Crystal & Symmetry & System & expt. & Method & Calculated VBM–CBM gap [eV] \\
\hline
MnGaB & C2/m & - & - & r2SCAN-L & 0.0 \\
Ca2Sn4Se3S3 & P2/c & 2:2 superlattice & - & HLE17 & 1.2 \\
TaRuGe & Pnma & - & - & vdW-DF3-opt2 & 0.0 \\
Hf2Fe3As2 & R3m & - & - & HSE06 & 1.4 \\
LiSmTeSe & R3m & 1:1 superlattice & - & r²SCAN & 0.0 \\
PtCu3 & Pm-3m & - & band gap 0 eV (ordered L1_2, metallic, no gap) & r²SCAN & 0.0 \\
CrSCl & - & sheet, two layers, parallel, Cl over Cr & - & HISS & 2.8 \\
Sc3InSe3S3 & R3 & 1:1 superlattice & - & rSCAN & 1.4 \\